Simulation summary

Formula & System & Functional & Remark & Result \\
\hline
the gas-phase reaction Mo(MeCp)(CO)(NO) + Si(OH)(OSiH3)3 → MoH(OSi(OSiH3)3)(MeCp)(CO)(NO) & second reactant: a molecular model of a lone silanol; surface modeled: silica & transition-state theory with Eckart tunneling on PBE0-D3(BJ)//ωB97X-D3(BJ) & not checked against measurements; overstated, as the saddle lies below the reactants & decadic logarithm of the reaction rate constant in cm³ per molecule per second at 100 °C in the high-pressure limit -12.2; decadic logarithm of the reaction rate constant in cm³ per molecule per second at 200 °C in the high-pressure limit -13.4; decadic logarithm of the reaction rate constant in cm³ per molecule per second at 300 °C in the high-pressure limit -14.2; decadic logarithm of the reaction rate constant in cm³ per molecule per second at 400 °C in the high-pressure limit -14.7 \\
[WO(C2H4NO2)(OH)2(H2O)] in aqueous solution & distorted octahedral, doublet, ligand bound by 1 amine N and 1 carboxyl O; ligand, in any protonation state: glycinate & B3LYP-D4/C-PCM with no outer waters & - & largest harmonic wavenumber 3787 cm-1 \\
aqueous conversion of [Fe(C6H5O7)(OH)(H2O)2]²⁻ (octahedral, quintet, ligand bound by 1 alcohol OH and 2 carboxyl O, protonated at coordinated alcohol O) to [Fe(C6H5O7)(OH)(H2O)]²⁻ (trigonal bipyramidal, quintet, ligand bound by 1 alcohol OH and 2 carboxyl O, protonated at coordinated alcohol O) & balanced by liquid water; ligand, in any protonation state: citrate & r2SCAN-D4/SMD//B3LYP-D4 with no outer waters & not checked against measurements & standard ΔG at 25 °C 2.7 kJ/mol \\
B solute in the Σ19 (331)/[1-10] symmetrical tilt grain boundary of fcc Cu & most stable site, one solute atom per 1.11 nm² & r2SCAN & - & shortest B–Cu interatomic distance involving the solute 2.05 Å; q_Bader of the B solute -0.35 e; Voronoi volume of the B solute 8.3 Å^3 \\